Simulation summary

Ga₂MoO₆ (space group P4₂/mnm); WC; mean atomic volume 10.4 Å³ per atom
GeTiO₃ (space group P4mm); PBEsol; mean atomic volume 12.4 Å³ per atom
Ba₂PbSn₃O₉ (space group P4/mmm), +2% uniaxial strain along [100]; MACE-MPA-0 (machine-learned potential); mean atomic volume 14.6 Å³ per atom
HfZrGe₂O₈ (space group I4̄); PBEsol; mean atomic volume 10.3 Å³ per atom